DFT results

Formula & Symmetry & System & Method & Remark & Result & expt. \\
\hline
diamond (carbon) & - & $\mathrm{La_{C}}$ & r2SCAN with HSE06 band edges & not converged with the cell's size; less sure for a partly filled d or f shell; the host's gap may be too narrow; this method missed its lab check & (0/+1) CTL above the VBM 2.25 eV; (0/+1) CTL below the CBM 3.04 eV; (−1/0) CTL above the VBM 2.91 eV; (−1/0) CTL below the CBM 2.39 eV & - \\
hafnon (hafnium(IV) silicate) & - & $\mathrm{B_{Si}}$, minimum-energy configuration at every charge state & HSE06 & not checked against measurements & (−1/0) CTL above the VBM 1.17 eV; rate of change with pressure of E$_{T}$ − E$_{V}$ for the (0/-1) level -4 meV/GPa; linear pressure coefficient of E$_{CBM}$ − ε(0/-1) 29 meV/GPa & - \\
elemental silicon (Si) & - & $\mathrm{Al_{Si}}$-$\mathrm{In_{Si}}$ associate, minimum-energy configuration at every charge state & r2SCAN & - & (−1/0) CTL above the VBM 0.40 eV; rate of change with pressure of E$_{T}$ − E$_{V}$ for the (0/-1) level -3 meV/GPa; linear pressure coefficient of E$_{CBM}$ − ε(0/-1) -15 meV/GPa & - \\
N on O's site in amorphous In-Ga oxide (In:Ga = 1:5) & - & at an O site originally bonded to Ga at 1.87 Å, Ga at 1.94 Å, In at 2.16 Å & HSE06 & a learned potential made the glass; not checked against measurements, and a related check on crystals missed; one site in one model; includes a lasting rearrangement of the glass & (−1/+1) CTL above the VBM 1.70 eV & - \\
additional Rh atom in F-doped silica glass (SiOF) with 7% F & - & ensemble mean over amorphous models, lowest-energy site in each & r2SCAN+rVV10 on r2SCAN geometries & not checked against measurements; the glass is a bond-switching model & (+1/+2) CTL above the VBM 0.63 eV; (0/+1) CTL above the VBM 3.75 eV; (−1/0) CTL above the VBM 4.69 eV & - \\
cubic red copper oxide (Cu$_{2}$O) & Pn$\bar{3}$m & $\mathrm{As_{Cu}}$ & HSE06 & spin-orbit coupling matters here, and is left out & (0/+1) CTL above the VBM 0.40 eV; (0/+1) CTL below the CBM 1.63 eV; (−1/0) CTL above the VBM 1.53 eV; (−1/0) CTL below the CBM 0.50 eV & - \\
alpha-SnO & P4/nmm & interstitial K & HSE06 + a hydrogenic model with r2SCAN's band mass & an unsure finite-size correction; a lower state may be missing; this method missed its lab check & (0/+1) CTL above the VBM 0.33 eV; (0/+1) CTL below the CBM 0.01 eV & - \\
4H-SiC & P63mc & Sc on Si's site, in its lowest form at each charge & DD-r2SCAN & not checked against measurements & (−1/0) CTL above the VBM 0.66 eV; rate of change with pressure of E$_{T}$ − E$_{V}$ for the (0/-1) level 4 meV/GPa; linear pressure coefficient of E$_{CBM}$ − ε(0/-1) -1 meV/GPa & SiC (6H, P63mc): defect level above the valence band = 0.24 eV (for Sc, acceptor, thermal ionisation) \\